DFT results

Ag₂BiLi₄Sb in P4/nmm, [100] axis strained uniaxially by +1% by GGA-PBE → mean density of states in a window of roughly ±0.4 eV centred on E_F 0.176 states/eV per atom
SrZrO3 in Imma, -1.6% biaxial strain in the (001) plane by rigid-ion Morse (force field) → strain-induced change in total energy 6.804 meV per atom, average in-plane stress (σ_xx + σ_yy)/2 (tensile > 0) -4.939 GPa
ordered Cd₀.₂₅Zn₀.₇₅S₀.₅Te₀.₅ in P4̄m2, -1.6% isotropic strain within the (001) plane by GGA-PBE → electron band mass 0.09 mₑ
N₂SeTi₂ in Cmc2₁ by SevenNet-l3i5+D3(BJ) (machine-learned potential) → softest optical mode frequency at q = 0 (negative if unstable) 38.94 cm^-1
GaSe, nanosheet, +1.5% in-plane uniaxial strain perpendicular to the shortest lattice vector by PBE+SOC → electron affinity 4.1 eV
Mg2Zn3O5 in Imm2 by HSE06@PBE → calculated energy gap 3.2 eV; vs lab value: Zn0.6Mg0.4O (alloy, wurtzite, P63mc): optical gap = 4.35 eV (film, 298 K, direct-gap plot, excitonic edge, barrier layer, optical transmittance)
CuZnO2 in Ima2 by LDA (remark: doubtful: it includes the strain energy of another functional's geometry) → formation energy from the elements -1.1 eV atom⁻¹
KLaSTe in R3m by LAK → mean atomic volume 35 Å³ per atom
Cs₂F₆FeLi in P3̄m1 by GGA-PBE → formation energy from the elements -2.6 eV atom⁻¹
Al₂O₆SrZr in I4̄2m by r²SCAN → mean atomic volume 10 Å³ per atom
Pt₃Ru₅ in P6̄m2, biaxially strained by +2.4% in the (0001) plane, cell otherwise fixed by optB88-vdW → mean density of states in a window of roughly ±0.2 eV centred on E_F 1.207 states/eV per atom
Ge₃Sb₅ in P4mm by GGA-PBE → formation energy from the elements 0.2 eV atom⁻¹
NbO₈Si₂Zr in I4̄m2 by SCAN → mean density of states in a window of roughly ±0.4 eV centred on E_F 0.218 states/eV per atom
PNbO4 in Cmmm by LDA → formation energy from the elements -2.4 eV atom⁻¹
ordered Sn₀.₅Ge₀.₂₅Si₀.₂₅O₂ in Cmm2 by HSE → calculated energy gap 3.3 eV
ordered W₀.₂₅Mo₀.₇₅Se₁.₂₅Te₀.₇₅ in P3m1, external pressure of 2 GPa by HSE06@PBE → calculated lowest direct band-gap energy E_dir 1.364 eV